First-principles data

Crystal; Space group; System; Functional; Remark; Result
N adsorbed on clean Ag(111), coverage 3.5 nm⁻²; -; reaction NH3(g) → N(surface) + 3/2 H2(g), 0.86 nm² cell; rev-vdW-DF2//r2SCAN+rVV10; "r2SCAN+rVV10 missed its lab check; a rebuilt layer, which a real surface needn't reach"; mean reaction energy (from zero up to this coverage) 3.57 eV
amorphous Ta2O5 slab terminated with OH at an areal density of 4.7 nm⁻²; -; etch step *Ta + *OH + HF(g) + H2O(g) → *Ta-F + H2O(g) + H2O(g) (HF turning OH into H2O, with H2O as the proton's relay), at a site with one Ta that starts bonded to O at 1.88, O at 1.89, O at 1.90, O at 1.91 and O at 2.05 Å, 1.27 nm² cell; rev-vdW-DF2//r2SCAN+rVV10; "not checked against measurements; a better way to the gas may need less; one patch of a glass that a learned potential made; the surface is metastable, as it has a lower form"; desorption energy of both gaseous products 1.46 eV
TiC; Fm-3m; La migration by the vacancy mechanism, on Ti's site, paired with a vacancy of Ti; PBEsol on r2SCAN geometries; not checked against measurements; solute-vacancy binding energy (positive if they attract) 3.43 eV
Hf(NH3)I* dissociation into HfI* and NH3* on the Hf/N-terminated HfN(100) surface; -; -; harmonic transition-state theory on RPBE//rev-vdW-DF2; the saddle is mainly another motion than the bond's breaking; "log10 of the forward rate constant in s⁻¹ (200 °C) 5.7; log10 of the forward rate constant in s⁻¹ (300 °C) 6.7; log10 of the forward rate constant in s⁻¹ (400 °C) 7.5; log10 of the backward rate constant in s⁻¹ (300 °C, per site at unit coverages) 9.5"
amorphous In-Ga-Zn oxide (In:Ga:Zn = 5:1:6); -; "O atom (bonded to 2 In and 2 Zn; 3.86 Å from the defect) at interstitial H (charge +1; as a hydroxyl; nearest metals Zn at 2.4 Å, Ga at 2.5 Å, In at 2.7 Å, In at 2.7 Å and In at 3.0 Å)"; r2SCAN; "not checked against measurements; a learned potential made the glass; includes a lasting rearrangement of the glass; without the cell's charged background, about 0.2 eV higher per unit of positive charge; with the core hole its sign may differ"; "initial-state O 1s binding-energy shift (relative to its element's mean in the defect-free film) 0.41 eV; initial-state O 1s binding-energy shift (relative to the same atom without the defect) -0.06 eV"
the reactant complex of the gas-phase oxygen transfer Ir(hfac)(CO) + N2O → IrO(hfac)(CO) + N2; -; "singlet; hfac: hexafluoroacetylacetonate"; r2SCAN-D4//ωB97X-D3(BJ); "not checked against measurements; strong spin-orbit coupling is left out"; enthalpy at 298 K relative to the separated reactants -153.7 kJ/mol
Br adsorbed on clean Rh(100), coverage 3.5 nm⁻²; -; reaction 1/2 Br2(g) → Br(surface), 1.15 nm² cell; RPBE//r2SCAN+rVV10; r2SCAN+rVV10 missed its lab check; "mean reaction energy (from zero up to this coverage) -1.82 eV; mean reaction energy (from 0.9 per nm² up to this coverage) -1.80 eV"
an extra Pd atom in amorphous Si3N4; -; charge 0, mean over cells' lowest sites; r2SCAN; "not checked against measurements; a learned potential made the glass; the guest binds to a flaw of the glass in some cells; the glass settled further in some cells"; "solution energy (against bulk Pd) 1.12 eV; solution energy (against a free Pd atom) -2.97 eV"
bare (010)-oriented β-Ga2O3 surface; -; I atom (bonded to 2 Ga of the surface) of reacted SiH2I2 (split into SiH2 (on O) and 2 × I (on Ga)), coverage 0.73 per nm²; HSE06 ΔSCF on r2SCAN+rVV10 geometries; "its lab check passed, but had no case like this; the surface is metastable, as it has a lower form; other products may be lower"; core-level I 3d5/2 binding energy (from the vacuum level of the adsorbate-free surface, calibrated to one measured line) 626.19 eV
additional Cl atom in a-TiN; -; in one cell, at the most stable site, with nearby atoms Ti 2.37, Ti 2.46, Ti 2.53, Ti 2.61, N 2.67, Ti 2.77 Å away, without zero-point energy; PBEsol on rescaled r2SCAN geometries; "not checked against measurements; the glass itself settled at a site, which makes this unsure; a most stable site has a host atom moved to another place, and a lower one may have been missed; a learned potential made the glass"; solution energy at the most stable site (per atom, from Cl2 gas) -1.60 eV
β-Si3N4(0001) surface with 6.0 NH2 groups and 6.0 NH groups per nm²; -; "etch step (*N)2SiF2 + SF4(g) → (*N)SiF3 + *N(SF3) (SF4 breaking the Si-N back bond; once the site has reacted with 1 HF; the site also has a dative bond to *NH2), 1.50 nm² cell"; r2SCAN+rVV10; -; "length of the new Si-F bond in the product 1.67 Å; length of the new N-S bond in the product 1.77 Å"
hydroxylated monoclinic HfO2(001), with 7.6 bridging OH per nm², then modified (OH replaced by Cl: 5.7 per nm²); -; recoil ejection of HfCl from the surface, kick along the outward normal to the group HfCl as a whole with ligands that it shared with its neighbours, which has 4 Hf-O, 1 Hf-Cl and 1 Cl-Hf bonds to the surface and whose Hf lies 2.52 Å below the highest atom, 1.06 nm² cell at 0 K; r2SCAN; not checked against measurements; frozen-atom removal energy (to take neutral HfCl far away with every atom frozen) 19.16 eV
Si(100)-(2×1), with one NH2 and one H on each dimer, and every NH2 on the same side of the row; -; Si atom (bonded to 4 Cl, and to N of the surface) of intact adsorbed SiCl4, coverage 0.85 per nm²; r2SCAN ΔSCF on r2SCAN+rVV10 geometries; "its lab check passed, but had no case like this; less sure, as electrons probably drifted into a level that the hole pulls down"; "core-level Si 2p3/2 binding energy (from the vacuum level of the adsorbate-free surface, calibrated to one measured line) 107.55 eV; core-level Si 2p3/2 binding-energy shift (relative to the substrate's own line) 4.30 eV; final-state (screening) part of the Si 2p3/2 shift (relative to the substrate's own line) 1.24 eV"
(101) face of α-cristobalite (SiO2) bearing 4.9 single silanols (≡Si–OH) per square nanometre; -; "reaction O-NbF4* + H2O → O-NbF3(OH)* + HF (co-reactant's ligand exchange; following O-H* + NbF5 → O-NbF4* + HF; the grafted Nb is bonded to one O and one OH of the surface), 1.63 nm² cell"; rev-vdW-DF2//r2SCAN+rVV10; r2SCAN+rVV10 missed its lab check on barriers; "activation barrier (from the adsorbed state) 0.87 eV; transition-state energy (relative to the separated reactants) -0.04 eV; reverse barrier (from the adsorbed products) 0.04 eV; overall barrier (largest rise from any state to a later one, desorption included) 1.33 eV"
SiO2 on (110) silicon; -; Si dangling bond (backed by three Si, a centre of the Pb family) with N in place of the Si near the interface, 0.8 Å into the Si from interface 2; HISS; "one site in one model; shallow levels aren't counted"; stable charge across the gap of Si 0.00 e
H-covered diamond(110); -; reaction H(g) + H* → H2(g) (abstraction by a radical) at a surface C atom, 1.07 nm² cell; HSE06-D3(BJ)//r2SCAN+rVV10; r2SCAN+rVV10 missed its lab check on barriers; "activation barrier (from the adsorbed state) 0.07 eV; transition-state energy (relative to the separated reactants) 0.09 eV; reverse barrier (from the adsorbed products) 0.44 eV; overall barrier (largest rise from any state to a later one, desorption included) 0.09 eV"